[PBEsol] Sc4OSe3 [Cmmm]: incompressibility = 101 GPa
[MACE-MPA-0 (machine-learned potential)] tetragonal GaPbTi2Zr2 [No. 107]: incompressibility = 102 GPa